Calculated properties

| Crystal | Symmetry | Case | Theory | Remark | Result |
|---|---|---|---|---|---|
| surface reaction Cu(hfac)(cod)* -> Cu(cyclo[CH2CH2CHCHCH2CHCHCH])(hfac)* + H* over the Al-terminated (001) surface of θ-phase CuAl2 precovered with 3.8 C2H5 per nm² | - | 1.83 nm² cell, cod: 1,5-cyclooctadiene, hfac: hexafluoroacetylacetonate | harmonic transition-state theory on optB88-vdW//rev-vdW-DF2 | the same calculation in rev-vdW-DF2 missed its lab check on clean surfaces' barriers; the surface itself rearranges; the layer rearranges into a higher form than its reference, and a lower one may exist; may be too fast, as any rise to the separated fragments isn't counted | log10 of the reactive sticking coefficient at 300 °C, neglecting site blocking by the layer 0.0 |
| non-crystalline In-Zn oxide of metal composition In:Zn = 2:1 | - | O atom (bonded to 3 In and 1 Zn at 1.98 to 2.30 Å) (the higher in coupling of 2 such), defect-free, melt-quenched sample 6 | HSE06 on r2SCAN geometries | such values missed their lab check; a learned potential made the glass | ¹⁷O quadrupolar coupling constant C_Q 2.21 MHz |
| gaseous WCl5(OiPr) | - | name: pentachloro(isopropoxo)tungsten | G0W0@ωB97X-D3(BJ)//ωB97X-D3(BJ) | not checked against measurements | binding energy of the occupied level numbered 13 from the HOMO, degenerate sets counted once 16.2 eV; binding energy of the occupied level numbered 14 from the HOMO, degenerate sets counted once 16.6 eV; binding energy of the occupied level numbered 15 from the HOMO, degenerate sets counted once 18.1 eV; binding energy of the occupied level numbered 16 from the HOMO, degenerate sets counted once 20.7 eV; binding energy of the occupied level numbered 17 from the HOMO, degenerate sets counted once 23.4 eV; binding energy of the occupied level numbered 18 from the HOMO, degenerate sets counted once 24.5 eV |
| bixbyite indium(III) oxide | Ia-3, cubic | interstitial H adjacent to a Zn substitutional on In, In sublattice position coordinated by 6 O atoms, mean separation 2.19 Å, total spin magnetization 1 μB (charge state +1), 0 μB (charge state 0), metastable state of the 0 defect | DD-r2SCAN | such values missed their lab check | PL FWHM (0 K, electron capture, initial charge +1) 0.49 eV |